formula, case, method, remark, stable charge state across the a-InGaZnO₄ band gap [e]
an O vacancy with added 2 F near the interface of amorphous SiO2 on amorphous InGaZnO4, 6.4 Å into the amorphous InGaZnO4 from interface 1, HISS, one site in one model; shallow levels aren't counted, 0.00
near-interface oxygen vacancy in a-Al₂O₃/a-InGaZnO₄, "0.4 Å into the amorphous Al2O3 from interface 2, at a site bonded to 2 Al + 2 In", HISS, one site in one model; shallow levels aren't counted; includes a wider rearrangement of the stack; a lower structure may be missing, 2